Simulation summary

With r2SCAN meta-GGA, we obtain for As2CoLaNi (P4/nmm) a magnetization M of 0.00 μB/atom.
With r2SCAN meta-GGA, we obtain for HfNZr2 (C222_1) a magnetization M of 0.00 μB/atom.
Calculations on anti-Ruddlesden–Popper As2Ca4O with r²SCAN+rVV10 yield a magnetization M of 0.00 μB/atom.
With r2SCAN meta-GGA, we obtain for CdCu2Y2 (Cmmm) a magnetization M of 0.00 μB/atom.
Calculations on Zr(SO4)2 (zirconium sulfate) (Pnma) with r²SCAN+rVV10 yield a magnetization M of 0.00 μB/atom.
Calculations on GaTa2 (I4/mcm) with r2SCAN meta-GGA yield a magnetization M of 0.00 μB/atom.
Calculations on NaCd4As3 (R-3m) with r2SCAN meta-GGA yield a magnetization M of 0.00 μB/atom.
With r²SCAN+U, we obtain for BaMnO6Te (P312) a magnetization M of 0.00 μB/atom.
With r²SCAN+rVV10, we obtain for O4Sc2Zn (Fd-3m) a magnetization M of 0.00 μB/atom.
With r2SCAN meta-GGA, we obtain for GeHoPt (Pnma) (remark: 4f moments left out) a magnetization M of 0.00 μB/atom.
With r²SCAN+rVV10, we obtain for irarsite (AsIrS) (P2_13) a magnetization M of 0.00 μB/atom.
With r2SCAN meta-GGA, we obtain for PbCrO4 (lead chromate) (P2_1/c) a magnetization M of 0.00 μB/atom.
Calculations on STa2 (Pbcm) with r2SCAN meta-GGA yield a magnetization M of 0.00 μB/atom.
With r²SCAN+rVV10, we obtain for alpha-BaO8P2Sn a magnetization M of 0.00 μB/atom.
With DFT (PBEsol), we obtain for glaserite-type K3O8ScV2 a magnetization M of 0.00 μB/atom.
Calculations on IrPr2Zn (P2_1/m) with r2SCAN meta-GGA (remark: 4f moments left out) yield a magnetization M of 0.00 μB/atom.
Calculations on Cr23C6-type B6Fe23 with r2SCAN meta-GGA yield a magnetization M of 1.98 μB/atom.
Calculations on AuTe4Y5 (I4/m) with r²SCAN+rVV10 yield a magnetization M of 0.00 μB/atom.
Calculations on Cu6Li5O28P8 (P-1) with r²SCAN+U (remark: the magnetic order is undecided) yield a magnetization M of 0.11 μB/atom.
With r2SCAN meta-GGA, we obtain for BRh3Zn (Pm-3m) a magnetization M of 0.00 μB/atom.
With optB86b-vdW, we obtain for AuBa3Ir (P2_1/m) a magnetization M of 0.00 μB/atom.
With r2SCAN meta-GGA, we obtain for BCTa2 (R-3m) a magnetization M of 0.00 μB/atom.
With r2SCAN meta-GGA, we obtain for CaF4Sn (P4/nmm) a magnetization M of 0.00 μB/atom.
With r2SCAN meta-GGA, we obtain for zircon-type scandium arsenate (I4_1/amd) a magnetization M of 0.00 μB/atom.